At the DFT-r2SCAN level, ordered Nb0.25Ta0.75Si (Pmmm) (P = 10 GPa) shows a density of states within about 0.2 eV of the Fermi level of 0.364 states/eV per atom. At the GW (G0W0 from PBE) level, LiBeAs (P4/nmm) shows a computed band gap of 1.8 eV. At the DFT-r2SCAN level, PtCuAl2 (P2/m) (remark: doubtful: it includes the strain energy of another functional's geometry) shows a formation energy of -0.5 eV per atom. According to DFT (LDA), W2MoSi6 (C222) (ε_biax = +0.5% in the (001) plane) (remark: doubtful: it includes the strain energy of another functional's geometry) has an energy relative to the unstrained cell of 2.696 meV/atom. According to AM05, IrPtCo2Cu2 (P3m1) (under uniaxial strain of +1.5% in the [0001] direction) has a density of states within about 0.4 eV of the Fermi level of 0.981 states/eV per atom, a spin polarisation near the Fermi level of -47.16 % and a largest spin moment on one atom of 1.842 μB. At the PET-OMAD-S (machine-learned potential) level, ordered Zr0.5Ti0.5Si (Pmn2_1) shows a bulk modulus of 142 GPa. At the DFT-r2SCAN level, ordered PtSi0.75Ge0.25 (Pm) (ε_biax = +1.5% in the (001) plane) shows a volume of 16 Å³ per atom. At the revTPSS level, GaBSb2 (R3m) (remark: doubtful: it includes the strain energy of another functional's geometry) shows a formation energy of 0.3 eV per atom. According to DFT-PBEsol, PbGe5C6 (P3m1) (in the PbSi5C6 lattice) has a mean distance to the nearest neighbour of 1.926 Å and a mean distance from the Ge site to its 4 nearest neighbours of 1.931 Å. According to DFT (LDA), ReSSe (R3m) has a density of states within about 0.2 eV of the Fermi level of 0.651 states/eV per atom and a mean Fermi velocity of 3.689 10⁵ m/s. At the rev-vdW-DF2 level, CdCuO2 (P4/mmm) shows a mean Fermi velocity of 6.117 10⁵ m/s. At the PET-OMAD-S (machine-learned potential) level, Nb2CN (I4/mmm) shows a volume of 11 Å³ per atom. According to PBE0@PBE, B4 MgS has a computed smallest direct gap of 5.073 eV. According to DFT-r2SCAN, GeSb2Te4 (I-4m2) has a volume of 32 Å³ per atom. According to GW (G0W0 from LDA), Mg3P2 (P-3m1) has a computed band gap of 1.9 eV. When Mg3P2 (Ia-3) is measured, the band gap is 1.6 eV (approximate value). At the GFN1-xTB (tight binding) level, ordered In0.2Al0.8P (R3m) (under uniaxial strain of +1% in the [0001] direction) shows a volume of 23 Å³ per atom.